First-principles data

When Ba1 Nb1 O6 Pb1 Ta1 in I4/mmm, tetragonal is calculated with r2SCAN, the density ρ is 8.732 g/cc, the mean NN distance is 2.193 angstrom, the lattice constant a is 5.768 angstrom, the length of lattice vector c is 16.34 angstrom, the average distance from Ta to its 6 nearest neighbors is 2.024 angstrom and the average distance from Nb to its 6 nearest neighbors is 2.056 angstrom. When K5NaP2 in P3m1 is calculated with PBEsol, the density ρ is 1.777 g/cc, the mean NN distance is 3.144 angstrom, the lattice constant a is 5.594 angstrom, the length of lattice vector c is 9.670 angstrom, the average distance from Na to its 9 nearest neighbors is 3.480 angstrom and the average distance from K to its 9 nearest neighbors is 3.522 angstrom.